First-principles data

Calculations on CaSn(PO4)2 [C2/c] with r2SCAN yield an average Bader volume of Ca of 12.5 Å³, an average Bader volume of Sn of 9.5 Å³, an average Bader volume of P of 2.8 Å³ and an average Bader volume of O of 15.3 Å³.

With r2SCAN, we obtain for 4H-BaCrO3 a mean local plus induced spin moment per Cr atom of 1.99 μ_B.

With r2SCAN, we obtain for Al3 Rh1 Sc3 Sn2 [P-62m, hexagonal] a V/N of 19.4 Å³/atom.

With r2SCAN, we obtain for B1 Sb1 Sc3 [Pm-3m, cubic] a bulk modulus B of 88 GPa.

With r2SCAN shifted to the HSE06 gap, we obtain for F1 H1 Hg1 O1 [P2_12_12_1, orthorhombic] an a-axis refractive index at 589 nm of 1.83, a refractive index at 589 nm for light polarized along b of 1.81 and a c-axis refractive index at 589 nm of 1.93.

Calculations on F12 Pb4 Rb3 [Im-3, cubic] with r2SCAN yield a partial DOS of Pb 6s states at EF per eV and Pb atom of 0.31, a partial DOS of Pb 6p states at EF per eV and Pb atom of 0.026 and a partial DOS of F 2p states at EF per eV and F atom of 0.14.

With r2SCAN+rVV10, we obtain for La1 S6 Sb3 [P2_1/m, monoclinic] an elastic tensor component C46 of 6.4 GPa.

Calculations on Cl6 Cs1 Cu1 Rh1 [C2, monoclinic] with r2SCAN+rVV10 yield a density-of-states mass of conduction electrons of 10 m_0, a CB effective density of states at 300 K of 8.3e+20 cm^-3, an E(next same-spin CB) − E(lowest CB) of 1.30 eV, a spin splitting between the conduction band edges of 1.34 eV, an effective mass of a hole (m*h) of 15 m_0 and a density of states effective mass of holes of 6.8 m_0.